Simulation summary

crystal; case; functional; remark; E_t − E_v (+1/0), a-HfO₂ [eV]
near-interfacial O_i defect in an a-HfO₂/a-SiO₂ stack; distance to interface 1 = 4.0 Å, in a-SiO₂, CN(O) = 2 at q = +2, CN(Hf) = 3 at q = -2; TASK; "one site in one model; the defect moves or rebonds away from this site; its depth differs with its charge; the same calculation in HSE06 missed its lab check"; 0.51